Calculations on an arsenic-on-selenium substitution in Sn3SeTe2 [P-3m1] (biaxial ε∥ = -0.75% in (0001) ({111} in cubic indices), 1/4 substitution) with DFT-PBEsol yield a calculated energy gap between occupied and unoccupied states of 0.000 eV. With DFT-PBE, we obtain for the neutral indium vacancy (site 3 of 3) in AlIn5Sb6 [Pmm2] (24 atoms per supercell) a calculated energy gap between occupied and unoccupied states of 0.000 eV. With DFT-PBE, we obtain for Sb substituting for Sn (site 1 of 2) in SnGe4 [Cm] (1 in 6) a calculated energy gap between occupied and unoccupied states of 0.000 eV. With PBE+D3(BJ), we obtain for an antimony-on-molybdenum substitution (site 1 of 4) in Mo4SSe7 [P3m1] (with 8.33% antimony) a calculated energy gap between occupied and unoccupied states of 0.000 eV.